## 1L-PbI2 on an Au(110) electrode
r2SCAN+rVV10 with HSE06 band edges results
remark: this method failed a lab check: a barrier's change between two contacts, against spectra
barrier height Φ_Bp: 2.38 eV

## HfO2 with a Fe3Ta overlayer
r2SCAN with HSE06 band edges results
remark: a learned potential made the glass; doubtful
barrier height Φ_Bp: 3.99 eV

## Ho0.7Si0.3O1.65/GaN interface
r2SCAN with hybrid band edges results
remark: a learned potential made the glass; 4f levels left out
valence-band offset ΔE_v (barrier for holes from the semiconductor into the insulator): 1.08 eV

## rhombohedral Sb2TeSe2(0001) covered by fcc Ag(110)
r2SCAN+rVV10 with HSE06 band edges results
remark: this method failed a lab check: a barrier's change between two metals on one substrate
barrier height Φ_Bp: 0.727 eV

## ErTaO4/4H-SiC interface
r2SCAN with hybrid band edges results
remark: a learned potential made the glass; 4f levels left out
valence-band offset ΔE_v (barrier for holes from the semiconductor into the insulator): 2.25 eV

## 1L-PbI2 on a PdTe2 electrode
r2SCAN+rVV10 with HSE06 band edges results
remark: this method failed a lab check: a barrier's change between two contacts, against spectra
barrier height Φ_Bp: 2.08 eV

## SiO2 with a Ni3Pb overlayer
r2SCAN with HSE06 band edges results
remark: a learned potential made the glass; doubtful
barrier height Φ_Bp: 5.11 eV

## SiO2 with a Sn3Pb overlayer
r2SCAN with HSE06 band edges results
remark: a learned potential made the glass; doubtful
barrier height Φ_Bp: 5.12 eV

## Al2O3 with a ScY overlayer
r2SCAN with HSE06 band edges results
remark: a learned potential made the glass; doubtful
barrier height Φ_Bp: 4.97 eV

## ZrO2 with a Ca3Pt overlayer
r2SCAN with HSE06 band edges results
remark: a learned potential made the glass; doubtful
barrier height Φ_Bp: 4.40 eV

## HfSiO4 with an Au3Sr overlayer
r2SCAN with HSE06 band edges results
remark: a learned potential made the glass; doubtful
barrier height Φ_Bp: 5.02 eV

## HfO2 with a PtZr overlayer
r2SCAN with HSE06 band edges results
remark: a learned potential made the glass; doubtful
barrier height Φ_Bp: 4.21 eV